Calculated properties

Compound	Symmetry	System	Functional	Remark	Result	expt.
AuAgSn<sub>3</sub>	No. 5	under +3.6% shear between [001] and [010]	r2SCAN+rVV10	-	DOS within ~0.2 eV of E<sub>F</sub> 0.350 states/eV per atom	-
TiO2	P3121	-	GGA-PBEsol	-	elastic modulus C<sub>33</sub> 54.95 GPa; elastic modulus C<sub>44</sub> 8.34 GPa; Poisson's ratio ν<sub>H</sub> in the Hill approximation 0.333; polycrystalline longitudinal elastic wave velocity v<sub>l</sub> 4.831 km s⁻¹; polycrystalline transverse sound velocity 2.419 km s⁻¹; Debye temperature from elastic wave velocities 299.2 K	TiO2 (phase not stated): Poisson's ratio 0.28 (polycrystal, 298 K), Debye temperature 760 K (calorimetric, low-temperature limit); TiO2 (rutile, P42/mnm): longitudinal speed of sound 9.253 km/s (single crystal, 298 K, Hill average from single-crystal constants, ultrasonic pulse), transverse speed of sound 5.15 km/s (polycrystal)
TiNbO4	Cmmm	-	GGA-PBEsol	doubtful: it includes the strain energy of another functional's geometry	ΔE<sub>f</sub> -2.88 eV/atom	-
Sn<sub>2</sub>GeSi	No. 115	external pressure of 4.5 GPa	GGA-PBEsol	-	relative volume change -6.528 %	-